Simulation summary

Calculations on TS3 for Br₂ oxidation of the Al–As bond in Al(OH)₂(H₂O)–AsH₂, an AlAs cluster model, in aqueous solution (3 further explicit waters, etchant at 1 mol/L, multistep oxidation; at this point: Al-As breaks) with ωB97M-V/SMD//B3LYP-D4 yield a Wiberg bond index of the Al–As bond to the leaving group of 0.33, an IAO-derived charge of the aluminum center of 1.47 e and an IAO-derived partial atomic charge on the As being displaced of 0.49 e.